Simulation summary

transition-state theory on optB88-vdW//r2SCAN+rVV10 predicts that the reaction Ru(tmm)(CO)3 → Ru(tmm)(CO)2* + CO* (Ru(tmm)(CO)3 = tricarbonyl(trimethylenemethane)ruthenium) at a full inhibitor layer of 1-octanethiol (bound by OctSH → C8H17S* + ½ H2; 5.6 per nm²), less one molecule per cell, on bare TiN(100) surface (1.78 nm² cell, gas at 10 Pa) (remark: not checked against measurements; a higher saddle may lie on the way; from a constrained structure, not a true saddle; its electronic state is in doubt; the reference layer relaxed to a lower form; with estimated vibrations) has an Arrhenius Ea of the reaction from the adsorbed state at 250 °C of 2.60 eV, a log10(k/s⁻¹) from the adsorbed state at 250 °C of -13.8 and a log10 of the forward rate per site in s⁻¹ at 250 °C, ignoring the reverse reaction of -22.2.
transition-state theory on rev-vdW-DF2//r2SCAN+rVV10 gives the reaction Hf(NMe2)4 → C8H23HfN4* + H* (by C-H scission; Hf(NMe2)4 = tetrakis(dimethylamido)hafnium) at a full inhibitor layer of dichlorodimethylsilane (bound by SiMe2Cl2 → SiC2H6* + 2 Cl*; 2.0 per nm²) on clean W(110) (1.48 nm² cell, gas at 10 Pa) (remark: not checked against measurements; the inhibitors move aside, over an unknown barrier; with estimated vibrations) an Arrhenius Ea of the reaction from the adsorbed state at 250 °C of 0.35 eV, a log10(k/s⁻¹) from the adsorbed state at 250 °C of 5.2, a log10(k_rev/s⁻¹) at 250 °C of 7.2 and a log10 of the reactive uptake coefficient at 250 °C of -8.8.
transition-state theory on optB88-vdW//r2SCAN+rVV10 gives the reaction O-H* + HfI4 → O-HfI3* + HI at a full inhibitor layer of (dimethylamino)trimethylsilane (bound by SiMe3(NMe2) + H* → SiC3H9* + C2H7N; 2.5 per nm²), less one molecule per cell, on amorphous HfO2 surface with an OH density of 6.7 nm⁻² (1.19 nm² cell, gas at 10 Pa) (remark: not checked against measurements; a higher saddle may lie on the way; a lower path may exist; from a constrained structure, not a true saddle; one patch of a glass that a learned potential made; the rate leaves out the wait in a deeper state, so may be far too fast; the top may be a constrained point on the way into the layer; with estimated vibrations) an Arrhenius Ea of the reaction from the adsorbed state at 250 °C of 0.78 eV and a log10(k/s⁻¹) from the adsorbed state at 250 °C of 5.3.
transition-state theory on optB88-vdW//r2SCAN+rVV10 predicts that the reaction Ru(tmm)(CO)3 → Ru(tmm)(CO)2* + CO* (Ru(tmm)(CO)3 = tricarbonyl(trimethylenemethane)ruthenium) at a full inhibitor layer of (dimethylamino)trimethylsilane (bound by SiMe3(NMe2) → SiC3H9* + C2H6N*; 1.1 per nm²), less one molecule per cell, on Ru(0001) with O adatoms occupying 25% of the hcp hollow sites in a (2×2) array (1.76 nm² cell, gas at 10 Pa) (remark: not checked against measurements; with estimated vibrations) has an Arrhenius Ea of the reaction from the adsorbed state at 250 °C of 0.28 eV, a log10(k/s⁻¹) from the adsorbed state at 250 °C of 10.4, a log10(k_rev/s⁻¹) at 250 °C of 6.5 and a log10 of the forward rate per site in s⁻¹ at 250 °C, ignoring the reverse reaction of 4.2.
transition-state theory on rev-vdW-DF2//r2SCAN+rVV10 predicts that the reaction [C7H18NO2Si]* + Ru(tmm)(CO)3 → [C7H18NO2Si]Ru(tmm)(CO)2* + CO (Ru(tmm)(CO)3 = tricarbonyl(trimethylenemethane)ruthenium) at a full inhibitor layer of (3-aminopropyl)triethoxysilane (bound by APTES + H* → SiC7H18NO2* + C2H6O; 0.7 per nm²) on methylated a-SiO2 representing SiOCH, with surface densities of 2.8 nm⁻² for Si-CH3 and 1.4 nm⁻² for OH (1.45 nm² cell, gas at 10 Pa) (remark: not checked against measurements; an unconfirmed saddle; one patch of a glass that a learned potential made; the slab may have a lower form; with estimated vibrations) has an Arrhenius Ea of the reaction from the adsorbed state at 250 °C of 1.80 eV, a log10(k/s⁻¹) from the adsorbed state at 250 °C of -4.3, a log10(k_rev/s⁻¹) at 250 °C of 3.9 and a log10 of the reactive uptake coefficient at 250 °C of -17.1.
transition-state theory on rev-vdW-DF2//r2SCAN+rVV10 gives the reaction C4H10O3P* + H2O → BuPO3H2 + OH* at a full inhibitor layer of butylphosphonic acid (bound by BuPO3H2 + OH* → PC4H10O3* + H2O; 1.4 per nm²) on amorphous WO3 with 4.1 OH/nm² (model of the native oxide on W) (1.46 nm² cell, gas at 10 Pa) (remark: r2SCAN+rVV10 missed its lab check on layers' densities and losses; an approximate top, which may be no true saddle; an unconfirmed saddle; one patch of a glass that a learned potential made; with estimated vibrations) an Arrhenius Ea of the reaction from the adsorbed state at 250 °C of 1.97 eV, a log10(k/s⁻¹) from the adsorbed state at 250 °C of -3.8, a log10(k_rev/s⁻¹) at 250 °C of 0.3 and a log10 of the reactive uptake coefficient at 250 °C of -15.4.
transition-state theory on ωB97M-V//r2SCAN+rVV10 gives the reaction [C8H17O3P]H* + HfCp(NMe2)3 → [C8H17O3P]Hf(C5H5)(NMe2)2* + HNMe2 (HfCp(NMe2)3 = (cyclopentadienyl)tris(dimethylamido)hafnium) at a full inhibitor layer of octylphosphonic acid (bound by OctPO3H2 + NH2* → PC8H18O3* + NH3; 4.3 per nm²) on amorphous Si3N4 with 4.3 NH2 and 4.3 NH per nm² (1.16 nm² cell, gas at 10 Pa) (remark: not checked against measurements; from a constrained structure, not a true saddle; its edge-sharing tetrahedra may be unusually reactive; one patch of a glass that a learned potential made; the slab has a lower form; with estimated vibrations) an Arrhenius Ea of the reaction from the adsorbed state at 250 °C of 5.05 eV, a log10(k/s⁻¹) from the adsorbed state at 250 °C of -37.7 and a log10 of the reactive uptake coefficient at 250 °C of -51.0.
transition-state theory on rev-vdW-DF2//r2SCAN+rVV10 gives the reaction O-H* + Hf(NMe2)4 → O-Hf(NMe2)3* + HNMe2 (Hf(NMe2)4 = tetrakis(dimethylamido)hafnium) at a full inhibitor layer of 3-hexyne (bound by hexyne + H* → C6H11*; 2.8 per nm²), less one molecule per cell, on wurtzite CoO(0001) with 5.7 bridging OH per nm² (a model of cobalt's native oxide) (1.40 nm² cell, gas at 10 Pa) (remark: not checked against measurements; from a constrained structure, not a true saddle; the top may be a constrained point on the way into the layer; this method nearly closes the oxide's gap; with estimated vibrations) an Arrhenius Ea of the reaction from the adsorbed state at 250 °C of 0.79 eV, a log10(k/s⁻¹) from the adsorbed state at 250 °C of 4.4, a log10(k_rev/s⁻¹) at 250 °C of 0.2 and a log10 of the reactive uptake coefficient at 250 °C of -8.1.
transition-state theory on r2SCAN+rVV10 gives the reaction MoH(C5H5)2* + H2 → MoH2(C5H5)2* + H* (with that H on an atom that held the fragment, and then MoC10H12 leaves to the gas) on amorphous TiO2 with 4.1 OH per nm², carrying the product of O-H* + MoCp2H2 → O-MoH(C5H5)2* + H2 (1.46 nm² cell, gas at 10 Pa) (remark: not checked against measurements; an approximate top, which may be no true saddle; one patch of a glass that a learned potential made; with estimated vibrations) an Arrhenius Ea of the reaction from the adsorbed state at 250 °C of 0.73 eV, a log10 of the prefactor of the reaction from the adsorbed state in s⁻¹ at 250 °C of 11.3, a log10(k/s⁻¹) from the adsorbed state at 250 °C of 4.3, a log10(k_rev/s⁻¹) at 250 °C of 1.4 and a log10 of the reactive uptake coefficient at 250 °C of -8.1.
transition-state theory on r2SCAN+rVV10 predicts that the reaction Ru(acac)2(CO)2 → Ru(acac)(CO)2* + acac* (Ru(acac)2(CO)2 = bis(acetylacetonato)dicarbonylruthenium) on bare Cu(111) (1.48 nm² cell, gas at 10 Pa) (remark: this method missed its lab check on sticking probabilities; a higher saddle may lie on the way; the adsorbed molecule has a nearly broken bond) has an Arrhenius Ea of the reaction from the adsorbed state at 250 °C of 0.16 eV, a log10 of the prefactor of the reaction from the adsorbed state in s⁻¹ at 250 °C of 12.6, a log10(k/s⁻¹) from the adsorbed state at 250 °C of 11.0 and a log10 of the forward rate per site in s⁻¹ at 250 °C, ignoring the reverse reaction of 4.1.
transition-state theory on HSE06-D3(BJ)//r2SCAN+rVV10 predicts that the reaction Si-H* + Ru(EtCp)2 → Si-Ru(EtCp)* + EtCpH (Ru(EtCp)2 = bis(ethylcyclopentadienyl)ruthenium) at a full inhibitor layer of butanethiol (bound by BuSH + NH2* → C4H9S* + NH3; 3.4 per nm²), less one molecule per cell, on NH2- and H-passivated Si(100)-(2×1) with one of each on every dimer and the NH2 groups lined up on a single side of the row (1.18 nm² cell, gas at 10 Pa) (remark: not checked against measurements; a spectator ligand has slipped on or left its metal; an unconfirmed saddle; crowded by its periodic images; with estimated vibrations) has an Arrhenius Ea of the reaction from the adsorbed state at 250 °C of 2.58 eV and a log10(k/s⁻¹) from the adsorbed state at 250 °C of -13.8.
transition-state theory on rev-vdW-DF2//r2SCAN+rVV10 predicts that the reaction [C4H9S]* + Hf(NMe2)4 → NMe2* + [C4H9S]Hf(NMe2)3 (Hf(NMe2)4 = tetrakis(dimethylamido)hafnium) at a full inhibitor layer of butanethiol (bound by BuSH + OH* → C4H9S* + H2O; 5.8 per nm²) on hydroxylated hexagonal La2O3(0001), with 10.0 OH per nm² (1.20 nm² cell, gas at 10 Pa) (remark: not checked against measurements; from a constrained structure, not a true saddle; the slab has a lower form; the surface has many forms, and lower ones may exist; with estimated vibrations) has an Arrhenius Ea of the reaction from the adsorbed state at 250 °C of 9.91 eV, a log10(k/s⁻¹) from the adsorbed state at 250 °C of -88.3 and a log10 of the reactive uptake coefficient at 250 °C of -103.2.